First-principles data

Task: estimate the ωB97M-V/C-PCM//B3LYP-D4 result for the cleavage of the Si–N bond of the silicon nitride cluster model Si(NHSiH3)(NH2)2-NH2 by HF in aqueous solution (1 M etchant, 3 more waters treated explicitly, associative channel) (remark: this method missed its lab check).
Answer: Gibbs energy of the reactant complex relative to the separated reactants (25 °C) 12.1 kJ/mol, Gibbs energy of the first transition state relative to the separated reactants (Si-F forms, 25 °C) 21.6 kJ/mol, Gibbs energy of the intermediate relative to the separated reactants (adduct, 25 °C) -40.2 kJ/mol, Gibbs energy of the second transition state relative to the separated reactants (Si-N breaks, 25 °C) -28.4 kJ/mol and Gibbs energy of the product complex relative to the separated reactants (25 °C) -91.1 kJ/mol

Q: What does HSE06 (relaxed in HSE06) + transition-state theory with r²SCAN prefactors give for hydrogen interstitial (H_i) in a-InGaZnO4 quenched at a rate of 3 K/ps (168-atom model no. 3) (remark: a learned potential made the glass; the activation energy is too high, to judge by measurements)?
A: The activation energy of the defect's diffusivity (charge +1, 100 to 400 °C) is 1.09 eV and the log10 of the diffusivity's Arrhenius prefactor in cm²/s (charge +1, 100 to 400 °C) is -2.0.

Q: What does PBEsol give for Hf0.5Zr0.5O2 in the polar orthorhombic Pca2_1 phase ((011) thin film under +3% epitaxial strain, equal biaxial, one Hf16Zr16O64 SQS supercell, single-domain, Cartesian 1 along the longest lattice vector of the polar cell, 3 along +P with fluorite as the zero of polarization) (remark: not checked against measurements)?
A: The piezoelectric constant e33 is -2.02 C/m², the piezoelectric constant e31 is -3.91 C/m², the piezoelectric constant e32 is -2.35 C/m², the piezoelectric constant e15 is -0.72 C/m² and the piezoelectric constant e24 is 0.61 C/m².

Task: estimate the ωB97M-V/SMD//B3LYP-D4 with no outer waters and a literature proton hydration energy result for the reaction [CeF2(H2O)6]⁺ ⇌ [CeF2(OH)(H2O)2] + 3 H2O + H⁺ in aqueous solution (remark: this method missed its lab check; the method's mean absolute error on like measurements is 4.1 log units).
Answer: pKa at 25 °C 10.4 and standard Gibbs energy of reaction at 25 °C 59.1 kJ/mol